First-principles data

## gas-phase reaction MoCl(OH)4 → MoCl(OH)3 + OH
a collision-limit estimate on r2SCAN-D4//PBE0-D3(BJ) results
remark: not checked against measurements
log10 of an upper bound on the high-pressure rate constant in s⁻¹ (200 °C): -17.8
log10 of an upper bound on the high-pressure rate constant in s⁻¹ (300 °C): -11.6
log10 of an upper bound on the high-pressure rate constant in s⁻¹ (400 °C): -7.2

## an isolated pair of neutral Fe and Rh atoms, lowest electronic state found, relative to the separate atoms
scalar-relativistic LDA results
remark: not checked against measurements
interaction energy (0.25 Å apart): 11795.8 eV
interaction energy (0.3 Å apart): 7558.1 eV
interaction energy (0.35 Å apart): 5070.0 eV
interaction energy (0.4 Å apart): 3521.4 eV
interaction energy (0.45 Å apart): 2512.8 eV
interaction energy (0.5 Å apart): 1843.4 eV

## Sr2Pb3 (P4/mbm), r2SCAN-optimized geometry
LAK results
mean Fermi velocity: 6.76 ×10⁵ m/s

## Ru_4 cluster adsorbed on W(110), lowest-energy isomer identified, without surface reaction
RPBE results
remark: the same calculation in r2SCAN+rVV10 missed its lab check
binding energy per atom against isolated adatoms (positive if bound): 0.01 eV
energy to detach one atom as an isolated adatom: 0.08 eV
energy per atom relative to the bulk metal: -0.17 eV
binding energy per atom against free atoms (positive if bound): 6.14 eV
energy to split into adsorbed clusters of 2 and 2 atoms: 0.37 eV

## H2 adsorbed on fluorinated monoclinic HfO2(-111), with 18.3 F per nm², coverage 0.76 per nm², intact
HSE06-D3//r2SCAN+rVV10 results
remark: not checked against measurements; the surface is metastable, as it has a lower form
adsorption energy (negative if bound): -0.11 eV

## layered hexagonal Al0.75Sc0.25N (layers constrained to be planar) doped with 12.5% Mg on the cation sublattice and charge-compensated by 4.17% vacancies on the N sublattice, fully relaxed Al30Sc12Mg6N46 supercell, one special quasi-random structure
r2SCAN+rVV10 results
remark: not checked against measurements
energy relative to the wurtzite phase: 43.1 meV per formula unit

## clean (010)-oriented NiSi surface (Pnma convention, b shorter than a and c), surface Ni atom (bonded to 4 Si, and to Mo of the adsorbate; 0.1 Å below the adsorbate-free surface's top heavy atom) beside reacted MoF6 (split into F4Mo (on Ni and Si) and 2 × F (on Si)), 0.89 nm⁻² coverage
r2SCAN on r2SCAN+rVV10 geometries results
remark: the thin slab distorts; the surface is metastable, as it has a lower form; other products may be lower
Bader charge of Ni (ground state): -0.31 e
Bader charge of Ni (with the core hole, counting its charge): 0.03 e

## Ni (Fm-3m), Cu on Ni's site at the 1/2⟨110⟩ edge dislocation, Burgers vector 1/2⟨110⟩, line along ⟨112⟩, glide plane (111), one defect per 8.7 Å of line
r2SCAN on RPBE geometries results
remark: this method missed its lab check
binding energy to the dislocation (positive if they attract): 0.15 eV

## a-InGaZnO4 (low density, 5.24 g/cc), In atom (bonded to 5 O at 1.99 to 2.35 Å), quenched sample no. 4, free of defects
LAK on r2SCAN geometries results
remark: such values missed their lab check, which had only other elements; a learned potential made the glass; the sign means little, as η is near 1
quadrupole coupling C_Q of ¹¹⁵In: -219 MHz

## O vacancy with added NH near the interface of amorphous Al2O3 on bixbyite In2O3(001), in bixbyite In2O3, 0.0 Å from interface 1
r2SCAN meta-GGA results
remark: one site in one model; this method missed its lab check
N-H bond length (charge state 0): 1.018 Å
harmonic N-H stretch wavenumber (charge state 0): 3467 cm-1
anharmonic N-H stretch wavenumber (charge state 0): 3313 cm-1
harmonic N-D stretch wavenumber (charge state 0): 2534 cm-1
anharmonic N-D stretch wavenumber (charge state 0): 2451 cm-1

## ZrO2 (P4_2/nmc), P_Zr center
r2SCAN meta-GGA results
distance from the P atom to its nearest neighbour, O (charge +1): 1.57 Å
displacement of the P atom from the lattice site (charge +1): 0.00 Å
distance from the P atom to its nearest neighbour, O (charge -1): 1.63 Å
displacement of the P atom from the lattice site (charge -1): 0.66 Å

## polar orthorhombic ZrO2 with both Si substitution (3.12% of cation sites) and uncompensated O-site vacancies (1.56% of O sites), fully relaxed Zr31SiO63 supercell, one special quasi-random structure
r2SCAN meta-GGA results
remark: not checked against measurements
Hill bulk modulus: 190 GPa
Hill shear modulus: 97 GPa

## 4H-SiC (P63mc), interstitial C, 4H polytype, charge -2, C1 symmetry, local vibrational mode: the highest of 2, an asymmetric C-C-Si stretch
HSE06 at r2SCAN's lattice results
harmonic wavenumber: 1370 cm-1

## WSi2 (I4/mmm), isolated [100] wire in vacuum, 1.26 nm in diameter,, wire stoichiometry W10Si20, 30 atoms in the 1D unit cell, temperature 300 K, axial current flow
r2SCAN meta-GGA results
remark: not checked against measurements; another spin state competes
ballistic conductance (Fermi level shifted by -0.2 eV): 7.19 G₀
ballistic conductance (Fermi level shifted by -0.1 eV): 6.85 G₀
ballistic conductance (Fermi level shifted by +0.1 eV): 6.72 G₀
ballistic conductance (Fermi level shifted by +0.2 eV): 7.37 G₀

## wurtzite GaN with Zn on 16.7% of the cation sites and Ta on 8.33% of the cation sites, stress-free, one quasi-random Ga36Zn8Ta4N48 cell, single domain
r2SCAN+rVV10 results
remark: this method missed its lab check
piezoelectric constant d33: 3.7 pm/V
piezoelectric constant d31: -1.7 pm/V
piezoelectric constant d15: -3.1 pm/V
piezoelectric constant d33,f of a clamped film (along c): 2.64 pm/V

## SiF3I* → SiF3* + I* on the Si-terminated (10-11) surface of hexagonal MoSi2
harmonic transition-state theory on RPBE//rev-vdW-DF2 results
log10 of the reaction probability per collision from the gas (300 °C): -10.9